Simulation summary

Compound & System & Functional & Remark & Quadrupole coupling C_Q of ¹⁷O [MHz] & Field-gradient asymmetry η \\
\hline
amorphous form of InGaZnO$_4$ & O atom (bonded to 2 In and 1 Zn; 2.97 Å from the defect) at an O vacancy (charge 0; the missing O was bonded to 1 Ga and 3 Zn; nearest metals Zn at 1.7 Å, Zn at 1.8 Å, Ga at 1.8 Å, Zn at 2.6 Å and In at 3.4 Å) & r2SCAN & such values missed their lab check; a learned potential made the glass & 5.62 & 0.41 \\